DFT results

indium gallium telluride In2GaTe3 (P-3m1), S(Te) (next to 6 In), 1/12 substitution by PBEsol -> ΔE_sub -0.09 eV
SiGe (R3m), neutral Si interstitial, under +0.5% of biaxial strain in the (0001) plane ({111} on the underlying cubic axes), 32-atom cell, Si-rich by r2SCAN (remark: doubtful: it includes the strain energy of another functional's geometry) -> formation energy 4.24 eV
half-Heusler BiNiY, Se(Bi), 1/8 substitution by TPSS (remark: doubtful: it includes the strain energy of another functional's geometry) -> ΔE_sub -0.16 eV
Ge2SiC3 (Cm), (010) surface plane, 4.8 Å thick film by LDA -> workfunction 4.79 eV
ZrSiC2 (P6_3mc), (10-10) surface plane, 5.7 Å thick film by r2SCAN -> valence band maximum below the vacuum level 2.94 eV
titanium molybdenum nitride TiMoN2 (P-3m1), (10-10) surface plane, 9.8 Å thick film by r2SCAN -> density of states within about 0.2 eV of the Fermi energy 0.410 states/eV per atom
In2AlP3 (P3m1), Hf substituting for In (site 1 of 2), 1 in 8 by PBEsol (remark: doubtful: the moment doesn't fit the electron count, so bands are partly filled on this k-mesh) -> total spin magnetic moment of the cell 0.663 μ_B, highest spin moment of any atom 0.258 μ_B
ZrTiVN3 (P3m1) by PBEsol -> bulk elastic modulus 293 GPa
IrTe2 (P-3m1), Bi substituting for Te, 1 in 18 by rev-vdW-DF2 (remark: doubtful: it includes the strain energy of another functional's geometry) -> ΔE_sub 0.55 eV
ordered Ga0.5Al0.5N (Pmc2_1), Ge(Al), 1/8 substitution by PBEsol -> calculated largest spacing between adjacent energy levels near the Fermi level 2.508 eV, calculated energy separation between the highest filled and lowest empty states 0.000 eV
gold lead phosphide Au2PbP2 (Cmcm), Cd(Au) (2-fold site), 1/12 substitution by PBEsol -> ΔE_sub 0.53 eV
ordered Sn0.25Ge0.75 (P3m1) by optB88-vdW -> volume per atom 27.2 Å³/atom
scandium zinc aluminum oxide ScZnAlO4 (R3m), (11-20) surface plane, 6.4 Å thick film by PBE -> CBM depth below vacuum 2.48 eV
cadmium indium aluminum oxide CdInAlO4 (R3m), (11-20) surface plane, 8.4 Å thick film by PBE -> CBM depth below vacuum 4.68 eV
CuCa2O2Br2 (I4/mmm), nanosheet, layer count 3 by PBE+D3(BJ) (remark: doubtful) -> mean layer spacing 8.531 Å
Si, (001) surface plane, H-passivated thin film, t = 13.7 Å by PBE -> calculated min. direct gap 1.036 eV; vs lab value: bulk Si (diamond, Fd-3m): smallest direct gap = 3.45 eV (single crystal, onset of direct transitions)
gallium carbide Ga13C2 (R-3m), (0001) surface plane, 11.9 Å thick film by PBE+D3(BJ) -> density of states within about 0.2 eV of the Fermi energy 0.256 states/eV per atom
ordered GeS0.5Se0.5 (P2_1/m), nanosheet, layer number N = 1 by PET-OMat-S (machine-learned potential) (remark: doubtful: it includes the strain energy of another functional's geometry) -> formation energy per atom -0.21 eV atom⁻¹
cesium tin lead bromide Cs4Sn3PbBr12 (Im-3m) by r2SCAN -> volume per atom 40.2 Å³/atom
InGa3P3As (P1) by GFN1-xTB (tight binding) -> volume per atom 23.4 Å³/atom
intermetallic MoRu3 (P6_3/mmc), (0001) surface plane, 6.4 Å thick film by r2SCAN -> workfunction 4.84 eV
MgPbO2 (P4mm), sheet, 4 layers by PBE (remark: doubtful) -> valence band maximum below the vacuum level 4.25 eV
ordered Mg0.5Cd0.5S0.5Se0.5 (R3m), (11-20) surface plane, 6.2 Å thick film by WC -> CBM depth below vacuum 3.58 eV
Al2Co3GeO8 (Imm2) by PBEsol -> highest spin moment of any atom 2.204 μ_B